DFT results

CaPb3Se3S [Pm-3m]; r²SCAN+rVV10; bulk elastic modulus 56 GPa